Computed values

r2SCAN gives monoclinic ScTmO₂Te (P2₁/m, no. 11) an avg. Bader charge (Tm) of 2.08 e, an avg. Bader charge (Sc) of 2.00 e, an avg. Bader charge (O) of -1.39 e and an avg. Bader charge (Te) of -1.29 e.
r2SCAN+rVV10 gives Lu(NH3)Br3 (P-1) an avg. Bader charge (Lu) of 2.07 e, an avg. Bader charge (N) of -1.26 e, an avg. Bader charge (H) of 0.43 e and an avg. Bader charge (Br) of -0.70 e.
r2SCAN predicts that tetragonal InAgBaGe₂ (I4̄m2, no. 119) has an avg. Bader charge (Ba) of 1.26 e, an avg. Bader charge (Ag) of -0.26 e, an avg. Bader charge (In) of 0.23 e and an avg. Bader charge (Ge) of -0.62 e.
r2SCAN+U+rVV10 gives V2I3Br3 (Pm) an avg. Bader charge (V) of 1.52 e, an avg. Bader charge (I) of -0.43 e and an avg. Bader charge (Br) of -0.58 e.